When PtZrS₄ (C2/m) is calculated with PBE0@PBE, the calculated electronic band gap is 1.74 eV.
When Sn2S3Se (Imm2) (+1.5% biaxial strain in the (001) plane) is calculated with mBJ, the calculated electronic band gap is 1.50 eV.
We ran r2SCAN meta-GGA on Pb₄PtRh (Cmme) (under uniaxial strain of +2% in the [100] direction) and found that its calculated electronic band gap is 0.00 eV.
We ran DFT (PBE) on Al₃LuLa₂O₉ (Cmmm) and found that its calculated electronic band gap is 3.32 eV.
We ran GW (G₀W₀@PBE) on Ti₃SiO₈ (C2/m) (biaxially strained by +2% in the (001) plane) and found that its calculated electronic band gap is 2.75 eV.
When NbTa5C6 (P-3m1) is calculated with DFT (PBEsol), the calculated electronic band gap is 0.00 eV.
When Lu4S5O (Cm) is calculated with r2SCAN meta-GGA, the calculated electronic band gap is 2.23 eV.
We ran GW (G₀W₀@LDA) on ZnPb₂S₃ (P3m1) and found that its calculated electronic band gap is 1.66 eV.
We ran DFT (PBE) on In₂CS (P3m1) and found that its calculated electronic band gap is 0.00 eV.
When Al₃ScC₃ (P6₃/mmc) ((0001) biaxial strain, ε_∥ = +2.25%, ε_⊥ = 0) is calculated with r2SCAN meta-GGA, the calculated electronic band gap is 0.19 eV.
When Na3SbS4 (I-43m) is calculated with HSE06@PBE, the calculated electronic band gap is 3.06 eV.
We ran r2SCAN meta-GGA on Zn₂Cd₃SnO₆ (P3m1) and found that its calculated electronic band gap is 0.00 eV.
When V₃Al₃N₈ (R3) is calculated with DFT (PBE), the calculated electronic band gap is 0.26 eV.
When Mo₄S₅Se₃ (Pm) ((001) biaxial strain, ε_∥ = -2.4%, ε_⊥ = 0) is calculated with GFN1-xTB (tight binding) (remark: doubtful: it relaxed to a cell whose proportions differ from the given one's by over 8%), the calculated electronic band gap is 1.21 eV.
When an isolated sheet of Sc₂Bi₂SeTe₅ is calculated with HSE03, the calculated electronic band gap is 1.50 eV.
When InAlSb2 (Amm2) is calculated with PW91 (remark: doubtful: it relaxed to a cell whose proportions differ from the given one's by over 8%), the calculated electronic band gap is 0.00 eV.